Computed values

| Compound | Space group | Functional | Spectral width of the hyperbolic regime [eV] | Interband ε2 averaged over 800–2500 nm |
|---|---|---|---|---|
| Sr2Pd3GaAl4 | P-4m2 | DFT-r2SCAN | 0.00 | 38 |